Calculations on Al2CdMgSc4 [R-3m, no. 166] (ε_biax = -3% in the (10-10) plane, all other strains zero) with PET-OMat-S (machine-learned potential) yield a ΔE vs. the undeformed cell of 21.85 meV per atom and a half-trace of the in-plane stress tensor (compression negative) of -6.004 GPa.
Calculations on ordered Al1.5Ga0.5O3 [Cm, no. 8] (ε_biax = +4.5% in the (010) plane, all other strains zero) with DFT-r2SCAN yield a ΔE vs. the undeformed cell of 54.43 meV per atom and a half-trace of the in-plane stress tensor (compression negative) of 18.16 GPa.
Calculations on ordered Hf0.5Ti0.5N [P4/mmm, no. 123] (+3% biaxial strain parallel to (001)) with vdW-DF-cx (remark: doubtful) yield a ΔE vs. the undeformed cell of 34.54 meV per atom.
With MACE-MPA-0 (machine-learned potential), we obtain for ordered Ta0.5Nb0.5C [R-3m, no. 166] (ε_biax = +3.6% in the (0001) plane, all other strains zero) a ΔE vs. the undeformed cell of 67.01 meV per atom and a half-trace of the in-plane stress tensor (compression negative) of 23.83 GPa.
Calculations on RbKCl2 [P4/mmm] (-2.4% uniaxial strain along [001]) with PET-OMAD-S (machine-learned potential) yield a ΔE vs. the undeformed cell of 2.311 meV per atom and a uniaxial stress (+ tensile, − compressive) of -1.123 GPa.
With DFT-r2SCAN, we obtain for B1 CdO (+1.6% [110] uniaxial strain) a ΔE vs. the undeformed cell of 1.361 meV per atom and a uniaxial stress (+ tensile, − compressive) of 2.169 GPa.
Calculations on Hg2Zn5S6Te [R3m] (-2% biaxial strain in the (0001) plane) with DFT (LDA) yield a ΔE vs. the undeformed cell of 6.431 meV per atom and a half-trace of the in-plane stress tensor (compression negative) of -2.431 GPa.
With rigid-ion Morse (force field), we obtain for Ba2O6TiZr [P4/mmm, no. 123] (+2% [110] uniaxial strain) a ΔE vs. the undeformed cell of 4.111 meV per atom and a uniaxial stress (+ tensile, − compressive) of 4.721 GPa.
With DFT-PBEsol, we obtain for ordered Ta0.5Nb0.5P [Imm2, no. 44] (+0.5% [010] uniaxial strain) a ΔE vs. the undeformed cell of 0.303 meV per atom and a uniaxial stress (+ tensile, − compressive) of 1.359 GPa.
With SevenNet-l3i5 (machine-learned potential), we obtain for AgLa3S7Si [P63, no. 173] (ε_biax = -1.5% in the (0001) plane, all other strains zero) a ΔE vs. the undeformed cell of 4.447 meV per atom and a half-trace of the in-plane stress tensor (compression negative) of -2.110 GPa.
Calculations on a sheet of TiSSe (-1.2% uniaxial strain in its plane, at right angles to a shortest lattice vector) with GFN1-xTB (tight binding) yield a ΔE vs. the undeformed cell of 0.695 meV per atom and a uniaxial stress (tension positive) of -0.464 N/m.
Calculations on ordered Hf0.8Zr0.2C [R-3m, no. 166] (ε_biax = +2% in the (0001) plane, all other strains zero) with PET-OMat-S (machine-learned potential) yield a ΔE vs. the undeformed cell of 17.28 meV per atom and a half-trace of the in-plane stress tensor (compression negative) of 10.58 GPa.